Simulation summary

Sn6P3Se4S2 in C2/m | r2SCAN+D3(BJ) | formation energy -0.31 eV/atom
Ti6IrBi in Pm-3 | HISS | polycrystalline longitudinal sound velocity 5.338 km/s | polycrystalline transverse sound velocity 2.697 km/s | elastic Debye temperature θD 352.3 K
Sr4SbPBr2 in P21/m, No. 11 | AM05 (remark: doubtful: it includes the strain energy of another functional's geometry) | formation energy -1.63 eV/atom
In3Ga2As3Sb2 in Imm2, +3% uniaxial strain along [010], other dimensions held | HSE06 hybrid DFT | calculated VBM–CBM gap 0.00 eV